- Al₂Pt₈Si [C2/m, monoclinic]: r2SCAN meta-GGA N(EF) including spin-orbit coupling 0.37 per eV per atom, cohesive energy including spin-orbit coupling 5.46 eV atom⁻¹